Calculated properties

FePd2SeS (Ima2) by r2SCAN-L → N(E) within ~0.4 eV of E_F 0.559 states/eV per atom
Ag2In4BiSbTe4 (C222) by GGA-PBEsol → volume 34 A^3/atom
Co₃AsO₈ (R3̄m), neutral As vacancy, supercell size: 48 atoms by GGA-PBEsol → N(E) within ~0.4 eV of E_F 0.655 states/eV per atom, near-E_F spin polarization -58.95 %, net magnetic moment of the simulation cell (spin only) 12.96 μB, largest on-site spin moment 0.796 μB
AlGa₂P₃ (Cm), neutral P vacancy (site 3 of 6), supercell size: 36 atoms by r2SCAN+D3(BJ) (remark: doubtful: the moment doesn't fit the electron count, so bands are partly filled on this k-mesh) → net magnetic moment of the simulation cell (spin only) 0.667 μB, largest on-site spin moment 0.063 μB
Ni4AgIn (F-43m), Fe substituting for Ni, 1 in 16 by GGA-PBEsol (remark: doubtful) → substitution energy E_sub 0.3 eV
Zn₄SbPN₆ (Cm) by GGA-PBEsol → calculated band-gap energy 1.1 eV
Ga₃MnLa₃Ge₂ (P6̄2m) by HSE (remark: not the ground state; doubtful: it includes the strain energy of another functional's geometry) → ΔE_f -0.7 eV/atom
Zr4Ag3Pd5Sn4 (P-43m) by GGA-PBEsol → volume 18 A^3/atom
GaNiPd (P4/nmm) by r²SCAN → N(E) within ~0.4 eV of E_F 0.594 states/eV per atom
ordered In₀.₅Ga₀.₅Se (P3m1), sheet, 3 ML by r²SCAN (remark: doubtful) → VBM depth below vacuum 5.6 eV
Hf4SSe6Te (Cm), sheet, 1 layer by rVV10 → ΔE_f -1.2 eV/atom
V3Si2 (P4/mbm) by r²SCAN → N(E) within ~0.2 eV of E_F 0.783 states/eV per atom
SnCsTe₂S (P1̄) by GGA-PBEsol (remark: doubtful) → average high-frequency dielectric constant 10.66, direction-averaged n(0) 3.265
Pt₄TiZrHf₂S₁₆ (C2/m) by HSE06+D3 → calculated density 6.034 g/cc, mean nearest-neighbor separation 2.416 Å, unit cell dimension a 16.40 Å, cell length b 7.112 Å, unit-cell parameter c 11.77 Å, conventional unit cell angle β 134.2 degrees
K5CoSeO2 (P4/mmm) by r²SCAN → unit cell dimension a 5.296 Å, unit-cell parameter c 8.727 Å
ordered W₀.₇₅Mo₀.₂₅C, (100) film, ~7 Å thick ({11-20} of the parent hexagonal lattice), outermost Mo replaced by Nb by GGA-PBEsol → mean nearest-neighbor separation 2.108 Å, distance between the outermost atomic planes 5.846 Å, nearest-neighbor distance between a substituted site and the rest of the film 2.081 Å
wolframite-type NbScO₄, In on the Sc site, 1 in every 4 substituted by HSE → unit cell dimension a 4.817 Å, cell length b 5.708 Å, unit-cell parameter c 5.097 Å, average bond length at the dopant site (6 nearest neighbors) 2.159 Å, change in average atomic volume 1.054 %
Mg₃N₂ (Ia3̄) by BEEF-vdW → calculated largest gap near E_F 1.750 eV, calculated gap between the highest occupied and lowest unoccupied levels 1.750 eV; vs expt.: band gap 2.8 eV (anti-bixbyite)
In₂Sc₁₂Y₂SiN₁₅ (P1̄) by r²SCAN → calculated largest gap near E_F 0.275 eV, calculated gap between the highest occupied and lowest unoccupied levels 0.000 eV
ZnAg₃Y₄ (110) (P4/mmm), t_film = 5.0 Å by HSE → calculated band-gap energy 0.0 eV
ScYSe₂ (P4/mmm), Te on the Se site (next to 2 Sc and 4 Y), 1 in every 16 substituted by r²SCAN → N(E) within ~0.4 eV of E_F 0.605 states/eV per atom
MnCsAs (P4/nmm), neutral Cs vacancy, supercell size: 24 atoms by PBEsol+DMFT → maximum PM-phase persistent d-shell moment 3.374 μB, largest instantaneous d-shell magnetic moment 3.575 μB
La3Ag5Zn6 (C2/m) by GGA-PBEsol → N(E) within ~0.4 eV of E_F 0.581 states/eV per atom
BiAgBaS₃ (P2₁/m), neutral Ag vacancy, 24-atom supercell, referenced to the pure elements by r2SCAN+D3(BJ)-ATM → ΔE_f 0.9 eV